Formula	Space group	System	Method	Remark	Result
baddeleyite-type hafnium dioxide	-	Os replacing Hf (OsHf), net spin 1 μB at charge -1 and 0 μB at charge -2	DD-r²SCAN	such values missed their lab check	photon energy of vertical emission on electron capture at charge -1, if radiative 0.42 eV; E_opt (vertical), electron photoionization to the conduction band from charge -2 2.62 eV
beta-trisilicon tetranitride	P6₃/m	Al replacing Si (AlSi), net spin 1 μB at charge 0 and 0 μB at charge -1	DFT-r2SCAN	such energies were too low in their lab check	photon energy of vertical emission on electron capture at charge 0, if radiative 4.38 eV; vertical excitation energy from the VBM to the defect level, initial charge state 0 0.61 eV
4H-carborundum	-	interstitial Ta atom (Taᵢ), net spin 0 μB at charge +1 and 1 μB at charge 0	DD-r²SCAN	a lower electronic state was found; such values missed their lab check	photon energy of vertical emission on electron capture at charge +1, if radiative 0.51 eV; E_opt (vertical), electron photoionization to the conduction band from charge 0 1.58 eV; vertical PL energy, valence band hole captured by the defect at q = 0 1.92 eV; vertical excitation energy from the VBM to the defect level, initial charge state +1 2.99 eV
diamond cubic elemental silicon	-	Au–In complex (AuSi–InSi), net spin 2 μB at charge 0 and 1 μB at charge -1	DD-r²SCAN	the spin is unsure; such values missed their lab check	photon energy of vertical emission on electron capture at charge 0, if radiative 0.37 eV; E_opt (vertical), electron photoionization to the conduction band from charge -1 0.63 eV; vertical PL energy, valence band hole captured by the defect at q = -1 0.52 eV; vertical excitation energy from the VBM to the defect level, initial charge state 0 0.78 eV
quartz (silicon(IV) oxide)	P3₂21	O-site vacancy (VO), net spin 0 μB at charge +2 and 1 μB at charge +1	DFT-HSE06	one charge is never the lowest (negative U); such energies were too low in their lab check	photon energy of vertical emission on electron capture at charge +2, if radiative 1.72 eV; E_opt (vertical), electron photoionization to the conduction band from charge +1 6.82 eV; vertical PL energy, valence band hole captured by the defect at q = +1 1.01 eV; vertical excitation energy from the VBM to the defect level, initial charge state +2 6.10 eV
wurtzite gallium mononitride	P6₃mc	interstitial W atom (Wᵢ), net spin 1 μB at charge +3 and 2 μB at charge +2, in a metastable form at charge +2	DD-r²SCAN	such values missed their lab check	photon energy of vertical emission on electron capture at charge +3, if radiative 0.83 eV; E_opt (vertical), electron photoionization to the conduction band from charge +2 2.22 eV; vertical PL energy, valence band hole captured by the defect at q = +2 1.47 eV; vertical excitation energy from the VBM to the defect level, initial charge state +3 2.86 eV